Calculated properties

compound; system; functional; smallest-magnitude principal value of the ¹⁴N hyperfine tensor [MHz]; principal component of A(¹⁴N) with the second-largest magnitude [MHz]; principal ¹⁴N hyperfine coupling constant of largest magnitude [MHz]; core spin-polarisation contribution to the ¹⁴N Fermi contact term [MHz]
aluminum nitride; Ca–Ti defect pair (Ca_{Al}–Ti_{Al}), charge +1, spin 1/2, about C1 symmetry, nucleus: N with 4 Al at 1.85 to 1.90 Å, 2.77 Å from the atom with the most spin; HSE06; 0.54; 0.56; 11.6; -3.52